Computed values

amorphous phase of InGaZnO4 (270 K/ps quench), O atom (bonded to 1 In, 1 Ga and 1 Zn; 2.97 Å from the defect) at interstitial H (charge +1; as a hydroxyl; nearest metals Zn at 2.5 Å, Ga at 2.6 Å, In at 2.6 Å, Zn at 2.9 Å and In at 3.1 Å)
functional: HSE06 on r2SCAN geometries
remark: such values missed their lab check; a learned potential made the glass
¹⁷O quadrupole coupling constant (C_Q): -3.93 MHz